According to r2SCAN+rVV10, MoNi2ZnP3 in R3m has a mean atomic volume of 13.4 A^3/atom. According to r2SCAN+rVV10, Pd<sub>2</sub>NbYSe<sub>5</sub> in P1 has a maximum local magnetic moment of 0.19 μB, a magnetisation μ<sub>0M</sub> of 0.01 T and an absolute spin polarisation at the Fermi level of 16 %. According to r2SCAN+rVV10, MgAuInSe2 in P21/m has a mean atomic volume of 23.6 A^3/atom. At the DFT (r2SCAN) level, Pd<sub>6</sub>NiB in R-3 shows a mean atomic volume of 13.8 A^3/atom. According to DFT (r2SCAN), wurtsalt ZrZnN<sub>2</sub> has a D<sub>calc</sub> of 6.24 g/cm^3, an energy relative to competing phases of -57 meV per atom and a cohesion energy of 5.31 eV atom⁻¹. According to DFT (r2SCAN), Fe<sub>9</sub>Lu<sub>2</sub>B in P6/mmm has a D<sub>calc</sub> of 8.81 g/cm^3, a cohesion energy of 4.83 eV atom⁻¹ and a DOS at E<sub>F</sub> of 0.507 per eV per atom. When RhLa (Cmcm) is measured, the formation enthalpy is -113 kJ/mol (298 K, high temperature calorimetry). According to DFT (r2SCAN), RhLa in P6<sub>3</sub>/mmc has an enthalpy of formation of -0.53 eV atom⁻¹. According to DFT (r2SCAN), AuCs in Fm-3m has a magnetic moment per atom of 0.00 μ_B/atom.